Computed values

rVV10 gives Si3GeTe4I4 in P1, no. 1 (remark: without LO-TO splitting) a top optical phonon of 450 cm⁻¹.
BEEF-vdW gives Pb5S2Se3 in I4/mmm a volume of 29.7 Å³ per atom.
r2SCAN predicts that MgY2HfO6 in R-3, no. 148 has an energy of formation of -3.67 eV per atom.
r2SCAN+rVV10 gives CaCrBr5Cl in P1, no. 1 a density of 3.956 g/cm³, a mean distance to the nearest neighbour of 2.477 Å, a lattice constant a of 5.920 Å, a lattice constant b of 6.538 Å, a lattice constant c of 6.815 Å and a mean distance from the Cr site to its 6 nearest neighbours of 2.472 Å.
CAM-B3LYP+SOC gives chalcopyrite ZnSnP2 a lowest optical phonon at the zone centre (negative if imaginary) of 96.71 cm⁻¹.
PET-OMat-S (machine-learned potential) predicts that YRuIrGa2 in I-4m2, no. 119 (remark: without LO-TO splitting) has a top optical phonon of 270 cm⁻¹.
BEEF-vdW predicts that In2PSb in I-42d has a volume of 31.6 Å³ per atom.
vdW-DF2 gives TaNb3Mo3Al in R3, no. 146 a volume of 17.9 Å³ per atom.
r2SCAN+D3(BJ)-ATM+SOC predicts that RbAg2RhF6 in R-3, no. 148 (+0.8% biaxial strain in the (11-20) plane) has a volume of 16.4 Å³ per atom.
r2SCAN predicts that ZrNbN2 in P-6, no. 174 has an energy of formation of -1.50 eV per atom.
HISS gives NbCrC2 in P4/mmm, no. 123 a net moment of 0.65 μB per atom.
PBEsol gives Sn2Si2CGe3 in Amm2, no. 38 (at 2 GPa) a volume of 20.7 Å³ per atom.
vdW-DF2 predicts that Ag2HfBr6 in P-31m, no. 162 (remark: doubtful) has a hole mass (harmonic mean over directions) of 1.419 m_e.
AM05 predicts that Au3Ag3Sn2 in P-6m2 has an energy of formation of -0.08 eV per atom.
PBEsol gives As2GaN3 in P3m1, no. 156 a lowest optical phonon at the zone centre (negative if imaginary) of -25.54 cm⁻¹.
Stillinger-Weber (force field) predicts that Cd6HgSe3Te4 in R3m, no. 160 has a lowest optical phonon at the zone centre (negative if imaginary) of 22.58 cm⁻¹.